## TiHf2GeO8 (space group P2), neutral vacancy on the Hf sublattice (site 2 of 2), 36-atom cell
r²SCAN results
remark: doubtful: two programs disagree under PBEsol
M_tot per cell: 4 μB

## L12 Cu3Pd, Sb incorporated on the Pd sublattice, 1 in 8
r²SCAN results
unit cell dimension a: 3.692 Å
⟨d_NN⟩ (dopant site, 12-fold coordination): 2.665 Å
relative change in volume per atom: 1.625 %

## Mg2BaSb2 (space group I4/mmm), Al incorporated on the Mg sublattice, 1 in 18
r²SCAN results
unit cell dimension a: 4.567 Å
c: 14.77 Å
⟨d_NN⟩ (dopant site, 8-fold coordination): 3.003 Å
relative change in volume per atom: -0.645 %

## MoWS2Se2 (space group Pmn2_1), Nb incorporated on the W sublattice, 1 in 4
GGA-PBEsol results
remark: doubtful: it includes the strain energy of another functional's geometry
substitution energy: -0.68 eV